Calculated properties

* unsupported (-111) nanosheet comprising 5 cationic layers of m-HfO2 (P21/c), after adsorption of 1 HF per 44 Å² on each of the two surfaces: r2SCAN+rVV10 (remark: not checked against measurements; sensitive to the arrangement of H; the k-mesh can miss a band edge) ionisation energy (mean of both faces) 6.94 eV, electron affinity (mean of both faces) 2.23 eV
* substrate-free Hf0.5Zr0.5O2 film 6 cation layers thick, cut parallel to the (100) plane of the antipolar Pbca crystal, Miller indices referred to a 10.0 × 5.2 × 5.1 Å cell, alternating Hf and Zr planes, 1 HCl adsorbed per 27 Å² cell on each surface: r2SCAN+rVV10 (remark: the same calculation in HSE06 missed its lab check; sensitive to the arrangement of H; the k-mesh can miss a band edge) ionisation energy (from the bulk band edge, mean of both faces) 8.37 eV